1. TiAu2 (I4/mmm, tetragonal): r2SCAN + spin-orbit coupling Ti orbital moment for magnetization along the c axis 0.087 μB, Au orbital moment for magnetization along the c axis 0.002 μB, orbital moment per Ti atom (M ∥ a) 0.008 μB
2. TiV2Ir5 (Pbam): r2SCAN + spin-orbit coupling MCA energy 0.14 meV per magnetic atom
3. Ba3CdIrO6 (R-3c): r2SCAN shifted to the HSE06 gap n(589 nm) 1.42
4. SrMn2AsN2 (P-1, triclinic): r2SCAN magnitude of CQ(As) 50.6 MHz, highest As NQR frequency 26.8 MHz
5. Ca2MgGe2 (P4/mbm, tetragonal): r2SCAN magnetic transition temperature (MFA) 42 K, Weiss temperature 42 K, magnon bandwidth W 204 meV
6. YbFe2Al10 (Cmcm): r2SCAN average partial charge on iron by Bader partitioning -4.00 e, average partial charge on aluminum by Bader partitioning 0.67 e
7. Ir2PdZn9 (P4/mmm): r2SCAN EFG tensor eigenvalue Vzz for Ir -2.20 ×10²¹ V/m², EFG asymmetry parameter η at the Ir site 0.00, magnitude of CQ(Ir) 43.4 MHz, highest Ir NQR frequency 21.7 MHz
8. zinc blende GeSi, Ba_Ge center: r2SCAN with HSE06 band edges (remark: further charges may be stable) (0/-) thermodynamic transition level above the valence band edge 0.41 eV, (0/-) thermodynamic transition level below the conduction band edge 0.69 eV, (-/2-) thermodynamic transition level above the valence band edge 0.70 eV, (-/2-) thermodynamic transition level below the conduction band edge 0.40 eV
9. rhombohedral perovskite LaAlO3, N_O–V_Al: r2SCAN (remark: the host may rearrange around N_O–v_Al(+4)) (4+/2+) thermodynamic transition level above the valence band edge 0.65 eV
10. La4YN4 (C2/m, monoclinic): r2SCAN ΔEf -1.4 eV atom⁻¹
11. beta-Ga2O3 (C2/m), Ge on Ga's site next to a vacancy of O: r2SCAN (remark: Ge_Ga–v_O(+3) is lower with its parts further apart) (3+/+) thermodynamic transition level above the valence band edge 1.18 eV
12. film of hexagonal NiSb(10-11) on orthorhombic LaAsTe(001): r2SCAN+rVV10 with HSE06 band edges (remark: this method failed a lab check: a barrier's change between two metals on one substrate) hole Schottky barrier 0.20 eV
13. Hf4AgAuN2 (Amm2, orthorhombic): r2SCAN EFG tensor eigenvalue Vzz for Au 29.9 ×10²¹ V/m², EFG asymmetry parameter η at the Au site 0.11, magnitude of CQ(Au) 396 MHz, highest Au NQR frequency 198 MHz
14. amorphous Se-Sb-In (21 at.% Sb and 7 at.% In, balance Se): r2SCAN low-frequency dielectric constant 16.970
15. Cu2Al2TeSe3 (C2, monoclinic): r2SCAN refractive index with the optical electric field at polar angle 64° from the z-axis and azimuthal angle 180° from the x-axis 2.725, refractive index with the optical electric field at polar angle 26° from the z-axis and azimuthal angle 0° from the x-axis 2.728
16. amorphous Nb0.7Si0.3O2.35 gate dielectric on InAlAs2: r2SCAN (remark: a learned potential made the glass; this method failed its lab check) insulator mass density ρ 3.338 g/cm³, insulator's high-frequency relative permittivity ε∞ 3.371
17. NiCu3 (P-6m2, hexagonal): r2SCAN + spin-orbit coupling MCA constant -0.0080 MJ/m³, MCA energy -0.0022 meV per magnetic atom
18. RbFeP2O7 (P21/c, monoclinic): r2SCAN + spin-orbit coupling Fe orbital moment for magnetization along [1 0 0.40] 0.013 μB, Fe orbital moment for magnetization along [−0.21 0 1] 0.013 μB
19. CrRuAs (Pnma): r2SCAN + spin-orbit coupling Cr orbital magnetic moment (spin quantization axis along b) 0.004 μB, orbital moment per Cr atom (M ∥ a) 0.010 μB
20. Ce3NiPt2Pb2Sn (Amm2, orthorhombic): r2SCAN EFG tensor eigenvalue Vzz for Ni 1.75 ×10²¹ V/m², EFG asymmetry parameter η at the Ni site 0.18, magnitude of CQ(Ni) 6.85 MHz, highest Ni NQR frequency 3.44 MHz, EFG tensor eigenvalue Vzz for Pt 36.1 ×10²¹ V/m², EFG asymmetry parameter η at the Pt site 0.34
21. Hf4IrCu (P4/mmm, tetragonal), 193Ir Mössbauer spectrum: r2SCAN nuclear quadrupole splitting of Ir -1.51 mm/s, EFG tensor eigenvalue Vzz for Ir -9.80 ×10²¹ V/m², EFG asymmetry parameter η at the Ir site 0.00
22. Ba2TmNbO6 (Fm-3m, cubic), Eu_Tm center, in the growth regime where the defect forms most readily: r2SCAN with HSE06 band edges energy of defect formation with the Fermi level at the gap centre 0.15 eV
23. Ru(0001) in contact with Sr-terminated SrMoO3(001): r2SCAN+rVV10 interface distance d_int 3.06 angstrom
24. Cs3CePu2Se6 (C2/m, monoclinic): r2SCAN+rVV10 opposite-spin valence band edge below the VBM 1.63 eV, opposite-spin conduction band edge above the CBM 0.75 eV